DFT (PBEsol) gives Au2 Ba1 Hf1 Se4 (I222) a formation energy per atom of -1.0 eV atom⁻¹.
vdW-DF-C09 gives Ga3 Ni2 Y2 (C2/m) (remark: doubtful: it includes the strain energy of another functional's geometry) a formation energy per atom of -0.6 eV atom⁻¹.